| formula | case | method | remark | energy of F in the interstitial position above its ground-state configuration there [eV] |
|---|---|---|---|---|
| interfacial diffusion of F at the Rh(111)/α-Al$_2$O$_3$(0001) coincidence interface with Al termination | 3:1 coincidence cell, rotation angle 30°, Al$_2$O$_3$ strained by -2.2% and -2.2% | r2SCAN | this method missed its lab check; an idealized interface; some host atoms leave their sites in the lowest form; the cell's two interfaces act on each other across the thin layer | 1.78 |